{"compound": "NbOI2-type monolayer of NbOBr2 in its polar form", "system": "doped by two symmetric gates, carriers at 300 K, atoms held fixed", "method": "r²SCAN+rVV10", "remark": "not checked against measurements; rough if the carriers fill a light pocket", "Fermi energy minus valence-band-edge energy at a sheet hole density of 10×10¹³ cm⁻² [meV]": -16, "Fermi energy minus valence-band-edge energy at a sheet hole density of 3×10¹³ cm⁻² [meV]": 25, "Fermi energy minus valence-band-edge energy at a sheet hole density of 1×10¹³ cm⁻² [meV]": 56, "height of the Fermi level above the bottom of the conduction band at 1×10¹³ electrons per square centimeter [meV]": 22, "height of the Fermi level above the bottom of the conduction band at 3×10¹³ electrons per square centimeter [meV]": 89}
{"compound": "α-In2Se3-type monolayer of In2S3 in its polar form", "system": "the polar form is taken with its fourfold metal below and sixfold above, doped by two symmetric gates, carriers at 300 K, atoms held fixed", "method": "LDA", "remark": "not checked against measurements; rough if the carriers fill a light pocket", "Fermi energy minus valence-band-edge energy at a sheet hole density of 10×10¹³ cm⁻² [meV]": -25, "Fermi energy minus valence-band-edge energy at a sheet hole density of 3×10¹³ cm⁻² [meV]": 19, "Fermi energy minus valence-band-edge energy at a sheet hole density of 1×10¹³ cm⁻² [meV]": 51, "height of the Fermi level above the bottom of the conduction band at 1×10¹³ electrons per square centimeter [meV]": 91, "height of the Fermi level above the bottom of the conduction band at 3×10¹³ electrons per square centimeter [meV]": 273}